Compound, Space group, Case, Method, Result
Nb2C, "Pnma, no. 62", "(100) slab, 5.4 Å thin film", PBE, work function 3.41 eV
Li2PdP2O7, "Imma, no. 74", "point defect F_{O} (site 2 of 3), sublattice concentration 1/14", PBE, substitution energy 1.34 eV